r²SCAN+U predicts that GaNiBi₂O₆ (P4mm) has a largest atomic moment of 1.11 μB, a magnetisation of 0.00 T, a size of the spin polarisation at Fermi level of 0.0 % and a lead of parallel spins over the best other order of -35.6 meV per magnetic atom.
DFT-r2SCAN gives SrEuTi2O6 (Cmmm) (remark: the magnetic order is undecided) a largest atomic moment of 6.61 μB, a magnetisation of 0.68 T, a size of the spin polarisation at Fermi level of 70 % and a lead of parallel spins over the best other order of -1 meV per magnetic atom.
r²SCAN+U predicts that Fe₇Mn₃Mg₂O₁₆ (Cm) has a largest atomic moment of 3.99 μB, a magnetisation of 0.49 T and a lead of parallel spins over the best other order of -80 meV per magnetic atom.
r²SCAN+U predicts that NiCa₂Sr₂O₅ (C2/m) has a largest atomic moment of 1.72 μB, a magnetisation of 0.17 T and a lead of parallel spins over the best other order of 0.0 meV per magnetic atom.
DFT-r2SCAN gives YbSb2O4Cl (Pnc2) (remark: the magnetic order is undecided) a largest atomic moment of 0.91 μB, a magnetisation of 0.09 T and a lead of parallel spins over the best other order of 0.0 meV per magnetic atom.
DFT-r2SCAN predicts that RhFeSb₄ (P2/m) has a largest atomic moment of 2.08 μB, a magnetisation of 0.00 T, a size of the spin polarisation at Fermi level of 0.0 % and a lead of parallel spins over the best other order of -25 meV per magnetic atom.
r²SCAN+U predicts that Ca2MgMo3O8 (C2/m) (remark: the magnetic order is undecided) has a largest atomic moment of 1.75 μB, a magnetisation of 0.00 T and a lead of parallel spins over the best other order of -40 meV per magnetic atom.
DFT-r2SCAN gives RbFeCuAs2 (I-4m2) a largest atomic moment of 2.86 μB, a magnetisation of 0.00 T, a size of the spin polarisation at Fermi level of 0.0 % and a lead of parallel spins over the best other order of -229 meV per magnetic atom.